Simulation summary

| crystal | space group | case | functional | remark | minimum F–Ti interatomic distance in charge state +3 [Å] |
|---|---|---|---|---|---|
| tetragonal PbTiO3 | #99 | fluorine interstitial (F_i) | DD-RSH-CAM | the guest may have taken a host atom's site; this charge state isn't settled | 1.86 |